1. VNi2Si3 (space group P-4m2), Bi substituting for Si (site 1 of 3), 8.33% Bi: MS-PBEl (remark: doubtful) net magnetic moment of the simulation cell (spin only) 4.49 μB, largest on-site spin moment 1.052 μB
2. ilmenite-type ZnTiO3 (space group R-3), Re substituting for Zn, 1 in 8: r2SCAN+rVV10 net magnetic moment of the simulation cell (spin only) 1 μB, largest on-site spin moment 1.036 μB
3. wolframite-type NiMoO4 (space group P2/c), Re substituting for Mo, 1 in 4: r2SCAN+rVV10 (remark: not the ground state) net magnetic moment of the simulation cell (spin only) 7 μB, largest on-site spin moment 1.622 μB
4. ordered Cd0.5Hg0.5Se0.25Te0.75 (space group Pm, No. 6), Mn substituting for Cd (Mn_Cd) (next to 1 Se and 3 Te), substituted fraction x = 1/8: GAM (remark: doubtful: the moment doesn't fit the electron count, so bands are partly filled on this k-mesh) net magnetic moment of the simulation cell (spin only) 4.888 μB, largest on-site spin moment 4.367 μB
5. SnSi11 (space group C222), neutral Sn vacancy, 48-atom cell: HSE06 (remark: doubtful) net magnetic moment of the simulation cell (spin only) 0.250 μB, largest on-site spin moment 0.072 μB
6. SZn (space group Cm, No. 8), C substituting for S (C_S) (site 4 of 5), substituted fraction x = 1/20: r2SCAN+D3(BJ)-ATM (remark: doubtful: the moment doesn't fit the electron count, so bands are partly filled on this k-mesh) net magnetic moment of the simulation cell (spin only) 1.778 μB, largest on-site spin moment 0.760 μB
7. Fe5Si3 (space group P63/mcm), Al substituting for Fe (15-fold site), 1 in 20: PBEsol (remark: doubtful) net magnetic moment of the simulation cell (spin only) 24.96 μB
8. Mg2O4Si (space group Cmc21, No. 36), Co substituting for Mg (Co_Mg) (6-fold site), with 5% cobalt: PBEsol net magnetic moment of the simulation cell (spin only) 3 μB, largest on-site spin moment 2.446 μB
9. CaLa2HfO6 (space group R3), V substituting for Hf, 1 in 4: WC net magnetic moment of the simulation cell (spin only) 1 μB, largest on-site spin moment 0.891 μB
10. Cs4Cu2SbBi (space group Amm2), Zn substituting for Cu, 25% Zn: PBEsol (remark: doubtful: the moment doesn't fit the electron count, so bands are partly filled on this k-mesh) net magnetic moment of the simulation cell (spin only) 0.853 μB, largest on-site spin moment 0.071 μB
11. zinc-blende GaP, Ru substituting for Ga (Ru_Ga), substituted fraction x = 1/27: DD-r2SCANH (remark: doubtful) net magnetic moment of the simulation cell (spin only) 1 μB
12. GdNbO4 (space group C2/c), Ir substituting for Nb, 1 in 4: PBEsol+SOC (remark: doubtful) net magnetic moment of the simulation cell (spin only) 26.66 μB, largest on-site spin moment 6.733 μB, largest single-atom μ_orb (magnitude) 0.151 μB
13. diaboleite (Cl2CuH4O4Pb2), Se substituting for Cl (Se_Cl) (1-fold site), substituted fraction x = 1/4: PBEsol+SOC net magnetic moment of the simulation cell (spin only) 2.966 μB, largest on-site spin moment 0.713 μB, largest single-atom μ_orb (magnitude) 0.113 μB
14. ordered In0.8Al0.2Sb (space group I-4, No. 82), Ti substituting for Al (Ti_Al), substituted fraction x = 1/4: DSH net magnetic moment of the simulation cell (spin only) 1 μB
15. ordered In0.5Ga0.25Al0.25N (space group P-42m, No. 111), neutral vacant Ga site (Va_Ga), simulation box of 32 atoms: LDA net magnetic moment of the simulation cell (spin only) 3 μB, largest on-site spin moment 0.384 μB
16. Ga2Se2Te (space group I41md, No. 109), Cr substituting for Ga (Cr_Ga), substituted fraction x = 1/16: r2SCAN net magnetic moment of the simulation cell (spin only) 3 μB, largest on-site spin moment 3.055 μB